Simulation summary

Li2TlNbO4 in I-42m, no. 121 was studied in DFT-PBEsol, where its stiffness matrix element C33 equals 69.46 GPa, its stiffness matrix element C44 equals 2.45 GPa and its ν_VRH equals 0.414.
Within DFT-PBEsol, Y5NiSe4 in I4/m, no. 87 is found to have a stiffness matrix element C33 of 182.9 GPa, a stiffness matrix element C44 of 29.88 GPa, a ν_VRH of 0.274, a longitudinal acoustic velocity (polycrystalline average) of 4.789 km/s, a v_t (polycrystal) of 2.672 km/s and a θ_D^el of 312.4 K.